Computed values

compound, case, functional, remark, result
surface reaction between MoO₂I₂* and BH₂* giving MoO₂I* and BH₂I* on molybdenum (321), -, harmonic transition-state theory on RPBE//rev-vdW-DF2, "only an estimate, as no saddle converged", "log10 k_fwd (s⁻¹ per site, unit coverages) at 200 °C -2.7; log10 k_fwd (s⁻¹ per site, unit coverages) at 300 °C -0.2; log10 k_fwd (s⁻¹ per site, unit coverages) at 400 °C 1.6; lg(k_rev/s⁻¹) at 300 °C, site-normalised, unit coverages 10.9"
germanium (Ge), "oxygen–vacancy defect pair (Oᵢ–Va(Ge)), at the measured lattice, charge -1, spin 1/2, about Cs symmetry, nucleus: Ge with 4 Ge at 2.46 to 2.55 Å, 5.55 Å from the atom with the most spin", HSE06, probably depends on the cell's size; sensitive to the k-mesh; the isotropic part lacks core polarization, ⁷³Ge Fermi contact hyperfine interaction -37.3 MHz; b(⁷³Ge) (hyperfine tensor with A∥ = a + 2b) -2.47 MHz
"silylated SiO₂ (α-cristobalite, (101) face) with 2.4 –OSi(CH₃)₃ and 2.4 residual OH per nm²", "O atom (in a molecule with no bond to the surface; bonded to H and C; accepting an H bond from O, donating an H bond to O) of intact adsorbed MeOH, coverage 0.61 per nm²", r²SCAN on r²SCAN+rVV10 geometries, one of several forms of this termination, "Bader charge on O in the ground state -1.22 e; final-state Bader charge of O, including the core-hole charge -0.74 e; adsorbate's uptake of Bader electrons in response to core ionisation (overstates the charge transfer) 0.13"
the reaction CH2C* + O* → CHC* + OH* on Ru(10-15), -, harmonic transition-state theory on rev-vdW-DF2, this method missed its lab check on barriers, "log10 k_fwd (s⁻¹ per site, unit coverages) at 200 °C -1.3; log10 k_fwd (s⁻¹ per site, unit coverages) at 300 °C 1.3; log10 k_fwd (s⁻¹ per site, unit coverages) at 400 °C 3.1; lg(k_rev/s⁻¹) at 300 °C, site-normalised, unit coverages 0.1"
hexagonal lanthanum sesquioxide, palladium in an interstitial position (Pdᵢ), DD-RSH-CAM, a lower state may be missing; this method missed its lab check on levels, "zero-phonon line energy E_ZPL for capture of a hole by the defect with charge 0 3.36 eV; relaxation energy E_rel (hole capture, initial charge 0) 1.68 eV; emission peak energy for radiative hole capture in charge state 0 1.68 eV; emission linewidth at 300 K for hole capture by the 0 charge state 0.74 eV"
(110) surface of ZnF₂, "reaction Zn(NMe2)* + F* + Ga(NMe2)3(g) → Zn(NMe2)2* + GaF(NMe2)2(g) at a top Zn atom (originally bonded to 5 F), 1.65 nm² cell", RPBE//r²SCAN+rVV10, not checked against measurements; a state may be metastable, reaction energy for uptake of the ligand -0.40 eV
gallium mononitride (GaN), "zinc dopant on a gallium site (Zn(Ga)), in its lowest form at each charge", HSE06, not checked against measurements, "P_min (q = 0), lowest principal value of the elastic dipole tensor P_ij (P > 0 for expansion) -0.3 eV; intermediate eigenvalue of the elastic dipole tensor in charge state 0 (positive for lattice expansion) 4.2 eV; highest principal component of the elastic dipole tensor, P_max (charge state 0, positive for expansion of the host) 4.4 eV"
surface reaction BF* + H* → HF* + B* on the Rh(111) surface, -, harmonic transition-state theory on rev-vdW-DF2, this method missed its lab check on barriers, "log10 k_fwd (s⁻¹ per site, unit coverages) at 200 °C -12.6; log10 k_fwd (s⁻¹ per site, unit coverages) at 300 °C -8.0; log10 k_fwd (s⁻¹ per site, unit coverages) at 400 °C -4.8; lg(k_rev/s⁻¹) at 300 °C, site-normalised, unit coverages 10.1"
the gas-phase dissociative electron attachment e⁻ + IrO(OH)2 → IrO(OH)⁻ + OH, -, ωB97M-V//ωB97X-D3(BJ), not checked against measurements, thermochemical threshold E_th(0 K) 0.99 eV
a-HfO₂ on a-InGaZn₄O₇, O atom (bonded to 3 Hf at 2.04 to 2.21 Å; 1.8 Å into the amorphous HfO2 from the interface) in a stack, PBEsol ΔSCF on HSE06 geometries, atoms' shifts narrowly missed their lab check; one small model of the interface; includes this model's interface dipole, oxygen 1s binding energy minus its average over the interior of the amorphous InGaZn₄O₇ layer -0.43 eV; initial-state O 1s core-level shift with respect to the average line position inside the a-InGaZn₄O₇ -0.73 eV; screening contribution to the O 1s binding energy shift relative to the average in the amorphous InGaZn₄O₇ interior 0.30 eV
first transition state in the aqueous cleavage of the Si-Si bond of Si(SiH3)(OH)F-SiH3 (a cluster model of silicon) by HF, "3 further explicit waters, etchant at 1 mol/L, associative path; at this point: Si-F forms and 2 H transfers", B3LYP-D4/C-PCM, -, Si-Si bond distance (bond to the leaving group) 2.347 Å; imaginary frequency magnitude 122 cm-1; forming Si–F bond distance 2.281 Å; angle between the forming bond and the leaving-group bond 79 deg
low-density amorphous structure of InGaZnO₄ at 5.53 grams per cubic centimetre, "In atom (bonded to 6 O; 2.62 Å from the defect) at interstitial H (charge +1; as a hydroxyl; nearest metals In at 2.6 Å, Ga at 2.6 Å, In at 3.0 Å, Ga at 3.0 Å and Zn at 3.5 Å)", r²SCAN, "not checked against measurements; a learned potential made the glass; includes a lasting rearrangement of the glass; without the cell's charged background, about 0.2 eV higher per unit of positive charge; with the core hole its sign may differ", "initial-state In 1s core-level binding energy shift relative to the In average in the defect-free film -0.16 eV; ΔE_B(In 1s, initial state) with respect to the same site in the defect-free cell -0.21 eV"
gas-phase ion-pair formation e⁻ + MoCl4(OtBu) → MoCl3(OtBu)⁺ + Cl⁻ + e⁻, -, r²SCAN-D4//ωB97X-D3(BJ), not checked against measurements, thermochemical threshold E_th(0 K) 6.56 eV
the gas-phase dissociation AlH(NEtMe2) → AlH + NEtMe2, -, CCSD(T)//ωB97X-D3(BJ), not checked against measurements, bond cleavage energy at 0 K 0.76 eV
Ti on B's site in free-standing monolayer h-BN, -, dielectric-dependent range-separated hybrid r²SCAN, -, preferred charge state when the Fermi level lies at the middle of the band gap 0.00 e; highest thermodynamically stable charge state 1 e; lowest thermodynamically stable charge state -1 e
SiHN(CH₃)₂* → N(CH₃)₂* + SiH* on Si-terminated Mo₃Si(110), -, optB88-vdW//rev-vdW-DF2, not checked against measurements, ΔE_rxn (species adsorbed separately) 0.22 eV
HF attack on a Ge(OH)F₂-OGe(OH)₃ cluster representing GeO₂ with Ge–O bond rupture in aqueous medium, "3 further explicit waters, etchant at 1 mol/L, associative path", ωB97M-V/SMD//B3LYP-D4, this method missed its lab check, "electronic energy of the reactant complex relative to the isolated reactants -51.0 kJ/mol; ΔE_elec of TS1 (Ge–F formation, H transfer) vs. separated reactants -47.9 kJ/mol; ΔE_elec of the first intermediate (adduct) vs. separated reactants -95.6 kJ/mol; ΔE_el(TS2, Ge–O formation) vs. separated reactants -67.0 kJ/mol; electronic energy of the adduct intermediate IM2 with respect to the separated reactants -91.3 kJ/mol; electronic energy change from the separated reactants to transition state 3 (hydrogen transfer) -84.1 kJ/mol"
amorphous Al₂O₃ with 7.2 OH groups/nm², "Cl atom (in Cl2P; bonded to P; one of 2 alike) of reacted PCl3 (split into Cl2P (on O) and HCl (with H from the slab, with no bond to the surface)), coverage 0.90 per nm²", r²SCAN ΔSCF on r²SCAN+rVV10 geometries, "its lab check passed, but had no case like this; one small patch, and a learned potential made the glass; the surface is metastable, as it has a lower form; other products may be lower", chlorine 2p3/2 ionisation energy referred to the adsorbate-free surface's vacuum level after calibration against a single measured line 204.39 eV
CF₃C(O)₂CHC(O)O* → CF₃C(O)O* + CHC(O)O* on Cu(111), -, r²SCAN+rVV10//rev-vdW-DF2, the same calculation in rev-vdW-DF2 missed its lab check, activation barrier relative to the adsorbed reactant 0.78 eV
Mo on W's site beside an adatom of H in free-standing monolayer 2H-WS2, -, dielectric-dependent range-separated hybrid r²SCAN, the same atoms are lower as another defect; such values missed their lab check, (+/0) charge transition level above the VBM 1.35 eV; (+/0) charge transition level below the CBM 1.58 eV; charge-state transition energy E(+1/0) on the absolute vacuum scale -5.09 eV
the reaction SiF3I* → SiF3* + I* on Ru/Si-terminated CsCl-type RuSi(110), -, RPBE//rev-vdW-DF2, "the reactant is unbound in this method, so this means little", activation barrier relative to the adsorbed reactant 0.47 eV
otherwise bare Si(001)-(2×1) strained −3.0% in plane, "reaction SiH3* → SiH2* + H* (decomposition of an adsorbed fragment; the group's H moves to a surface Si atom that is three or more bonds from its site, and its Si atom bonds to a surface Si atom that is two bonds from its site) at the two atoms of one dimer (Si-SiH3 and Si-H), 2.22 nm² cell", r²SCAN+rVV10, -, "R(H-Si) in the transition-state geometry, new bond 1.64 Å; transition-state interatomic distance of the Si–Si bond made in the reaction 3.21 Å; R(Si-H) in the transition-state geometry, bond broken 2.06 Å; lower bound on the magnitude of the imaginary frequency at the transition state 358 cm-1"
amorphous carbon-doped silicon oxide (SiCOH) with a methyl/Si molar ratio of two thirds (represented by Si₂₇C₁₈O₄₅H₅₄), "reaction Si-O + HF → Si-F + H-O of one molecule with one Si-O bond, at one 1.64 Å bond picked for a low transition state, with the attacked Si bonded to 3 O and 1 C, and the leaving O to 2 Si at an angle of 127° to the bond", transition-state theory on r²SCAN+rVV10, not checked against measurements; the glass is a bond-switching model; no tunnelling or back reaction, "log10 prefactor (s⁻¹, incl. ZPE term, 25 °C) 13.1; log10 rate coefficient (s⁻¹, molecule already at the bond, 400 °C) 4.7; lg r at 400 °C (reaction frequency r per bond in s⁻¹, gas uptake equilibrated at 1 bar) 1.0; log10 prefactor (s⁻¹, incl. ZPE term, 400 °C) 12.5; log10 rate coefficient (s⁻¹, molecule already at the bond, 900 °C) 7.8; lg r at 900 °C (reaction frequency r per bond in s⁻¹, gas uptake equilibrated at 1 bar) 2.9"
"AlMe2(OiPr) adsorbed on AlN(0001), with NH2 on three in four of the top Al atoms and NH3 on the rest", "coverage 1.00 per nm², intact", RPBE-D3//r²SCAN+rVV10, "not checked against measurements; the slab has an unscreened polarization field; counts from the monomer, though the vapour can be largely dimers", adsorbate binding energy E_b (more negative = stronger binding) -1.32 eV